Computed values

compound  system  functional  remark  NQCC C_Q for ¹⁷O [MHz]  asymmetry parameter η of the electric field gradient tensor
amorphous gallium zinc oxide with an atomic Ga:Zn ratio of 1:5  O atom (bonded to 1 Ga and 2 Zn; to 1 Ga and 3 Zn without the defect; 3.16 Å from the defect) at an O vacancy holding one H (charge -1; as H on metal; the missing O was bonded to 2 Ga and 1 Zn; nearest metals Ga at 1.6 Å, Zn at 2.0 Å, Ga at 2.9 Å, Zn at 3.0 Å and Zn at 3.3 Å)  r2SCAN  such values missed their lab check; a learned potential made the glass; metals trap two of the electrons, and in HSE06 such forms are almost never as stable as charge +1  -3.03  0.56